| formula | system | functional | remark | result |
|---|---|---|---|---|
| interstitial O near the interface of amorphous ZrO2 on amorphous Al2O3 | 4.9 Å into the amorphous Al2O3 from interface 1, bonded to 2 Al + 1 O at charge +2, bonded to 4 Al at charge -2 | HSE06 | one site in one model | total spin moment in charge state +2 0.00 μB; d_min of the O atom (bond to O, q = +2) 1.370 Å; IAO charge of the O atom, charge state +2 -0.37 e |
| W_Zn-H complex near the a-HfO₂/a-InGaZn₄O₇ interface | 2.7 Å into the amorphous InGaZn4O7 from interface 1 | HSE06 | one site in one model | total spin moment in charge state +2 1 μB; largest atomic Hirshfeld spin population, on W, charge state +2 0.79 μB |